First-principles data

At the r2SCAN level, WTiRb2N4 in I-4 ((001) plane strained biaxially by +2%, remaining dimensions unchanged) shows a hole mass (harmonic mean over directions) of 0.700 m_e, an energy relative to the unstrained cell of 5.980 meV/atom and a mean in-plane stress, positive in tension of 2.427 GPa.

According to HSE03, W3Fe in Fm-3m has a largest spin moment on one atom of 3.004 μB.

According to TM, Ta5VPt2 in P-4m2 (spins alternating (001) planes) has a net magnetic moment of 0.00 μB per atom.

According to MS1, GaBiO2S in P4mm has a volume of 16.3 Å³ per atom.

At the r2SCAN+rVV10 level, SnVMo2Se8 in P3m1 shows a calculated band gap of 0.00 eV.

According to HSE06, CuPbMg2O4 in Pmm2 (on the lattice of CdPbMg2O4) has a net magnetic moment of 0.12 μB per atom.

According to rVV10, GaB5N4P2 in P-6m2 (remark: doubtful) has a mean electron effective mass of 0.36 electron masses.

At the PBEsol level, CrHf2 in C2/m shows a bulk modulus of 138 GPa.

According to GFN1-xTB (tight binding), ordered In0.75Ga0.25N in R-3m (pressure: 2.5 GPa) has a volume of 13.2 Å³ per atom.

At the HSE06 level, CoFeBaP2 in C2 shows a calculated band gap of 0.00 eV.

At the PBEsol level, Hf4Mg2CN in P-3m1 shows a density of states within about 0.2 eV of the Fermi level of 0.562 states/eV per atom.

According to PBEsol, TaBiBa2O6 in Pmm2 (under uniaxial strain of -2% in the [010] direction) has a longest distance from Bi to its first shell of neighbours of 2.387 Å and a mean transverse strain of 0.873 %.

At the HSE12s+SOC level, PtNiPdSi2 in Pmc21 shows a calculated band gap of 0.00 eV.

At the MACE-MPA-0 (machine-learned potential) level, Mo3Rh in Pm-3n (+0.75% biaxial strain in the (110) plane) shows a volume of 15.5 Å³ per atom.

According to r2SCAN, Mn3V6TiZr2 in Immm (under uniaxial strain of +0.5% in the [001] direction) has a lattice constant a of 4.261 Å, a lattice constant b of 8.843 Å, a lattice constant c of 9.052 Å, a density of 6.824 g/cm³, a mean distance to the nearest neighbour of 2.527 Å and a shortest distance from V to its first shell of neighbours of 2.444 Å.

According to LDA, Ba2In7Sn in P-4m2 (at 1 GPa) (remark: doubtful) has a density of states within about 0.2 eV of the Fermi level of 0.287 states/eV per atom.

According to r2SCAN, AgAu3In in P-1 (on the lattice of AgCu3In) (remark: doubtful) has a density of states within about 0.2 eV of the Fermi level of 0.225 states/eV per atom.

At the r2SCAN+D3(BJ) level, WCl3Br in C2/m (pressure: 2 GPa) shows a volume of 22.6 Å³ per atom.

According to PET-OMat-S (machine-learned potential), Ga5NAs3Sb in R3m has a lowest optical phonon at the zone centre (negative if imaginary) of 36.26 cm⁻¹.

At the HSE06 level, CrO in P42/mmc ((001) plane strained biaxially by -2.4%, remaining dimensions unchanged) shows a calculated band gap of 2.97 eV.

At the HSE06 level, ordered PbSe0.75Te0.25 in Pmmm shows a calculated band gap of 0.51 eV.

According to WC, Al3Mn2Ru in P4/mmm has a calculated band gap of 0.00 eV.

At the OFR2 level, ZnCu6O8 in Fm-3m (-1.5% strain along the [111] axis, no transverse cell relaxation) shows a calculated band gap of 0.00 eV.

As measured, unstrained MgSiO3 (enstatite, Pbca) has a band gap of 8.8 eV (300 K, normal-incidence specular reflectance). According to DD-RSH-CAM, high-pressure clinoenstatite (MgSiO3) (+1% isotropic strain within the (100) plane) has a calculated band gap of 8.85 eV.